Simulation summary

amorphous InGaZnO4 of low density (5.53 g/cm³), In atom (bonded to 4 O; to 5 O without the defect; 2.33 Å from the defect) at an O vacancy holding one H (charge +1; as H on metal; the missing O was bonded to 1 In, 1 Ga and 2 Zn; nearest metals Ga at 1.9 Å, Zn at 2.0 Å, In at 2.3 Å, Zn at 2.6 Å and Ga at 3.5 Å) by r2SCAN (remark: not checked against measurements; a learned potential made the glass; without the cell's charged background, about 0.2 eV higher per unit of positive charge; with the core hole its sign may differ) => initial-state contribution to the In 1s binding energy shift from the average over In atoms in the defect-free film 0.62 eV, defect-induced initial-state shift in the In 1s binding energy of the same atom 0.56 eV
amorphous SiO2 with 4.1 OH/nm², reaction O-[C4H12NSi]* + MoCp2H2 → O-MoH(C5H5)2* + [C4H12NSi]H (MoCp2H2 = bis(cyclopentadienyl)dihydridomolybdenum) at a full inhibitor layer of bis(dimethylamino)dimethylsilane (bound by SiMe2(NMe2)2 + H* → SiC4H12N* + C2H7N; 2.1 per nm²), 10 Pa gas pressure, 1.45 nm² cell by transition-state theory on r2SCAN+rVV10 (remark: not checked against measurements; from a constrained structure, not a true saddle; one patch of a glass that a learned potential made; the slab has a lower form; with estimated vibrations) => common logarithm of the net per-site reaction rate in s⁻¹ at 150 °C, competition from other reactions ignored -38.4, common logarithm of the net per-site reaction rate in s⁻¹ at 250 °C, competition from other reactions ignored -31.1, common logarithm of the net per-site reaction rate in s⁻¹ at 350 °C, competition from other reactions ignored -26.2